First-principles data

With r2SCAN+rVV10, we obtain for SnSb<sub>3</sub> in R-3m an incompressibility of 35 GPa. With linear response in r2SCAN, we obtain for Hf2SnC MAX phase in P63/mmc an electron-phonon coupling constant λ of 0.41. With a fit to the RPA's screening (on r2SCAN's bands), we obtain for chalcopyrite magnesium silicon arsenide an inverse screening length of 1.16 Å⁻¹. Calculations on KAgCd in Imm2 with DFT-r2SCAN yield an atomic volume of 29 Å³ per atom. Calculations on CaV<sub>2</sub>As<sub>2</sub>O<sub>8</sub>F<sub>2</sub> in C2 with r2SCAN+U yield an E<sub>f</sub> of -2.4 eV per atom. With DFT-HSE06, we obtain for Sc<sub>2</sub>MgO<sub>4</sub> in Cmce an E<sub>f</sub> of -3.2 eV per atom. Calculations on ZnErRbSe<sub>3</sub> in Cmcm with DFT-HSE06 yield an a-axis lattice thermal conductivity at 300 K (BTE, HSE06) of 1.93 W/(m K), a κ<sub>lat</sub> along the b axis at 300 K from the phonon Boltzmann equation in HSE06 of 0.37 W/(m K), a c-axis κ<sub>l</sub> at T = 300 K obtained by solving the BTE at the HSE06 level of 1.04 W/(m K), a cutoff MFP giving half of the total lattice thermal conductivity at 300 K by the BTE with the HSE06 hybrid functional of 11.3 nm, an average isotopically pure lattice thermal conductivity at 300 K (BTE, HSE06) of 1.12 W/(m K) and a fraction of the scattering of heat-carrying phonons arising from four-phonon (4ph) processes in an HSE06 Boltzmann transport calculation at 300 K of 20.0 %. Calculations on Rh<sub>6</sub>NdSb<sub>4</sub> in P-6m2 (gap: HSE06) with Meep, on r2SCAN+rVV10 yield a mask's best-focus shift between two pitches of 5.7 nm and an image contrast of the mask's dense lines of 96.2 %. Calculations on BaGe4O9 in P321 with DFT-r2SCAN yield an E<sub>f</sub> of -2.1 eV per atom. Calculations on Al<sub>2</sub>S<sub>3</sub> (aluminum sulfide) in R-3c with DFT-HSE06 yield a computed minimum vertical gap between the valence and conduction bands of 3.70 eV. In the lab, Al2S3 (α, P61) shows a band gap of 4.1 eV (300 K). With DFT-r2SCAN, we obtain for the (112) surface of AgCaPO<sub>4</sub> in Cmcm (remark: perhaps lowered by a distortion) a surface energy γ of 0.7 J/m^2. With DFT-HSE06, we obtain for Sc<sub>2</sub>CaTe<sub>4</sub> in C2/m a computed minimum vertical gap between the valence and conduction bands of 1.47 eV. Calculations on PtOsSc<sub>2</sub> in Fm-3m with r2SCAN+rVV10 yield a mass density of 11.82 g/cm^3, a ΔE vs. competing phases of 42 meV/atom, an E<sub>coh</sub> per atom of 6.69 eV per atom and an electronic density of states at the Fermi level N(E<sub>F</sub>) of 0.21 per eV per atom. Calculations on the (0001) surface of Al<sub>2</sub>Ir<sub>3</sub>Ti in P-3m1 with DFT-r2SCAN yield an electron work function of 4.8 eV. With DFT-HSE06, we obtain for InSbSe in P-3m1 a computed minimum vertical gap between the valence and conduction bands of 0.43 eV. Calculations on RuMo<sub>2</sub>V<sub>3</sub> in Cmmm with DFT-r2SCAN yield an E<sub>f</sub> of -0.3 eV per atom. With r2SCAN+rVV10, we obtain for the (11-20) surface of Cd<sub>2</sub>Na<sub>7</sub> in P-3m1 a surface energy γ of 0.3 J/m^2. Calculations on the (10-10) surface of MoBr<sub>3</sub> (molybdenum tribromide) in P6<sub>3</sub>/mcm with r2SCAN+U+rVV10 yield an ionization potential (IP) of 7.1 eV. Calculations on RuAsTe in P2<sub>1</sub>/c with DFT-HSE06 yield a computed bandgap energy of 1.7 eV. With r2SCAN+rVV10, we obtain for ZnHPO<sub>4</sub>·H<sub>2</sub>O in P1 an atomic volume of 9 Å³ per atom. With Slack's formula on r2SCAN's elastic constants, we obtain for CuAu-I AlInAs<sub>2</sub> a lattice thermal conductivity at 300 K from the Slack model of 10.0 W/(m K). Calculations on the (01-15) surface of Bi<sub>3</sub>Au<sub>8</sub>Ca in R3m with r2SCAN+rVV10 yield a surface energy γ of 1.0 J/m^2. With r2SCAN+rVV10, we obtain for HgI<sub>7</sub> in P-1 an atomic volume of 41 Å³ per atom. With strained cells' stresses (r2SCAN+rVV10), we obtain for BiGeTe<sub>3</sub> in P-31m an AMSET input longitudinal modulus of 41 GPa.